1. near-interface V_O–H defect in the m-HfO₂(001)/a-SiO₂ stack, defect depth 0.8 Å from interface 2, host m-HfO₂: HSE06 (remark: one site in one model; the passivant doesn't stay bonded at the defect; includes a wider rearrangement of the stack; its depth differs with its charge; this method missed its lab check) transition level above valence band of monoclinic HfO2 (+3/+1) 3.01 eV